Calculated properties

formula & symmetry & theory & result \\
\hline
Y2CrNiSi2C & Cm & r2SCAN & volume per atom 15.9 Å³ per atom \\
Mn2HfF8 & C2/m & r²SCAN+U & principal EFG component Vzz at the Mn site -3.21 ×10²¹ V/m²; EFG asymmetry (Mn) 0.86; magnitude of the Mn quadrupole coupling constant 25.6 MHz; highest pure quadrupole resonance frequency of manganese 6.92 MHz; principal EFG component Vzz at the Hf site 15.5 ×10²¹ V/m²; EFG asymmetry (Hf) 0.37 \\
La2PdCu3P4 & P-4m2 & r2SCAN & volume per atom 17.0 Å³ per atom \\
Hf3Rh4Al8 & Fm-3m & r2SCAN & formation energy per atom -0.87 eV atom⁻¹ \\
Ag6PdBr12 & R-3 & r²SCAN+rVV10 & formation energy per atom -0.35 eV atom⁻¹ \\
C17H20Br2O & P2_1 & HSE06 & calculated minimum direct energy gap 3.54 eV; calculated E_gap with SO coupling 3.51 eV \\
Sc3RhIn2AlGe2 & Amm2 & r2SCAN & magnitude of the Ge quadrupole coupling constant 33.1 MHz; highest pure quadrupole resonance frequency of germanium 5.47 MHz \\
V3Ru2Rh & P4/mmm & r2SCAN & worst-axis ρ0λ 10.5 ×10⁻¹⁶ Ω m²; spin polarization P of the electric current 30 % \\